Computed values

At the optB88-vdW//rev-vdW-DF2 level, Ru(CO)4 adsorbed on Ru/Si-terminated CsCl-type RuSi(110) precovered with 6.2 CH3 per nm² (0.97 nm² cell) (remark: the same calculation in rev-vdW-DF2 missed its lab check on clean surfaces; the surface itself rearranges; an adsorbed state may be short-lived) shows an Ead (negative = bound) of -2.58 eV.

At the rev-vdW-DF2 level, Al(CH₃CH(CH₂)CH₃)2Cl adsorbed on Al-terminated D0₂₃-ZrAl₃(110) (remark: this method missed its lab check; some starts fell apart, so it may be short-lived) shows an Ead (negative = bound) of -1.65 eV and a formation energy w.r.t. Al(s) + CH4(g) + HCl(g) + H2(g) of 2.36 eV.

According to optB88-vdW//rev-vdW-DF2, SiCl3N(CH3)2 bound to the Si-terminated (210) face of HfSi (unit cell with b < c < a) (remark: the same calculation in rev-vdW-DF2 missed its lab check) has an Ead (negative = bound) of -1.03 eV and a formation energy w.r.t. CH4(g), NH3(g), SiH4(g), HCl(g) and H2(g) of -2.25 eV.

At the r²SCAN+rVV10 level, C2H4 adsorbed on fluorinated monoclinic ZrO2(-111), with 18.0 F per nm² (coverage 0.75 per nm², intact) (remark: not checked against measurements; the surface is metastable, as it has a lower form) shows an energy of adsorption, negative when adsorption is favorable of -0.48 eV.